| Crystal | Symmetry | Method | Calculated offset of the absorption onset above the band gap [eV] | Threshold energy for direct absorption of 10 per micrometer [eV] | Direct absorption coefficient at 589 nm [per μm] | Ideal solar conversion efficiency of a 0.5 micron thick PV cell without phonon-assisted absorption [%] |
|---|---|---|---|---|---|---|
| Ga2TeSe2 | I41md | r2SCAN+rVV10 shifted to the HSE06 gap | 0.31 | 3.28 | 0.00 | 6.4 |
| monoclinic Y2S3 | C2/m, no. 12 | r2SCAN+rVV10 shifted to the HSE06 gap | 0.77 | 3.47 | 0.00 | 2.0 |
| rhombohedral V4MoSe10 | R3m, no. 160 | r2SCAN+rVV10 shifted to the HSE06 gap | 0.45 | 1.41 | 35 | 3.5 |
| orthorhombic FeAl2 | Fddd, no. 70 | r2SCAN shifted to the HSE06 gap | 0.58 | 1.26 | 52 | 4.8 |